{"formula": "(010) surface of brookite (Pbca) TiO2", "case": "long axis a, with water at a chemical potential of -1.5 eV from a free molecule's energy at 0 K, lowest termination found", "xc": "r²SCAN+rVV10", "remark": "not checked against measurements", "surface energy [J/m²]": 1.28, "water coverage [H2O per nm²]": 0}
{"formula": "HF-mediated Si–O bond scission in the SiO2 model cluster Si(OSiH3)2(OH)-OH in water", "case": "3 extra explicit H2O, [etchant] = 1 M, associative alternative to the lowest pathway found", "xc": "ωB97M-V/SMD//B3LYP-D4", "remark": "this method missed its lab check", "overall free-energy barrier ΔG‡ (25 °C, largest climb from the reactants or any earlier minimum) [kJ/mol]": 63.4}